1. an O vacancy with added N near the interface of amorphous HfO2 on monolayer WS2, 1.1 Å into the amorphous HfO2 from interface 1: HISS (remark: one site in one model; not checked against measurements) binding energy of N relative to a free N atom (positive if bound), charge state +1 before and after binding 4.48 eV
2. V_O–N complex near the o-HfO$_2$(100)/a-SiO$_2$ interface, 0.3 Å into the orthorhombic HfO2 from interface 1: r²SCAN (remark: one site in one model; the defect moves or rebonds away from this site; includes a wider rearrangement of the stack; not checked against measurements) binding energy (positive if bound) relative to a free N atom (Fermi level at the VBM of orthorhombic HfO2) 6.01 eV
3. V_O–N complex near the o-Hf$_{0.5}$Zr$_{0.5}$O$_2$(100)/a-Al$_2$O$_3$ interface, 0.7 Å into the amorphous Al2O3 from interface 1: r²SCAN (remark: one site in one model; not checked against measurements) binding energy of N relative to a free N atom (positive if bound), charge state 0 before and after binding 5.99 eV, binding energy (positive if bound) relative to a free N atom (Fermi level at the CBM of orthorhombic Hf0.5Zr0.5O2) 8.70 eV
4. oxygen vacancy with incorporated nitrogen near the interface between amorphous HfO$_2$ and the amorphous InGa$_3$Zn$_2$O$_8$ beneath it, 2.5 Å into the amorphous InGa3Zn2O8 from interface 1: HSE06 (remark: one site in one model; includes a wider rearrangement of the stack; a lower structure may be missing; its depth differs with its charge; not checked against measurements) dissociation energy for release of a free N atom, E$_F$ = E$_{VBM}$ of a-InGa$_3$Zn$_2$O$_8$ 8.37 eV
5. V_O–N complex near the Al$_2$O$_3$/4H-SiC(0001) interface, 0.8 Å into the amorphous Al2O3 from interface 1, the Si face, (0001), of 4H-SiC against Al2O3: HSE06 (remark: one site in one model; not checked against measurements) binding energy of N relative to a free N atom (positive if bound), charge state +1 before and after binding 4.08 eV